According to r2SCAN+rVV10, a slab model of the tetragonal HfO2 (100) surface (P42/nmc, free-standing, 8 cation layers) (Miller indices referred to a 3.6 × 3.6 × 5.2 Å cell, 5 H2O adsorbed per 37 Å² surface cell on each side) (remark: not checked against measurements; it may have no barrier to the lower form; some molecules are loosely bound and turn easily; sensitive to the arrangement of H; only metastable) has an absolute electrostatic potential energy difference between the vacuum regions on either side of the slab of 0.00 eV.

At the LDA on r2SCAN+rVV10 geometries level, a Pca2_1 Hf0.5Zr0.5O2 (110) slab in vacuum (8 cation layers) (polarization along the c axis, alternating Hf/Zr layers, coverage of 3 NH3 per 37 Å² on each surface) (remark: not checked against measurements; some molecules are loosely bound and turn easily; sensitive to the arrangement of H) shows an absolute electrostatic potential energy difference between the vacuum regions on either side of the slab of 0.01 eV.

At the HSE06 on r2SCAN+rVV10 geometries level, a substrate-free ZrO2 film 6 cation layers thick, cut parallel to the (010) plane of the monoclinic P21/c crystal (H2O uptake: 4 per 27 Å² per face) (remark: not checked against measurements; some molecules are loosely bound and turn easily; sensitive to the arrangement of H) shows an absolute electrostatic potential energy difference between the vacuum regions on either side of the slab of 0.02 eV and an ionisation potential shift relative to the clean slab (measured from the bulk valence band maximum, averaged over the two faces) of -1.20 eV.